{"formula": "Ga3Co2RhZr3", "case": "(10-10) film, slab thickness of about 12 Å, indexed in the ordered cell, Co atoms nearest the surface replaced with Ni", "xc": "DFT (r2SCAN)", "electronic density of states near the Fermi level (within about 0.2 eV) [states/eV per atom]": 0.702}